When rhombohedral HfBaN2 (R3m, No. 160) is calculated with GGA-PBEsol, the static dielectric constant is 12.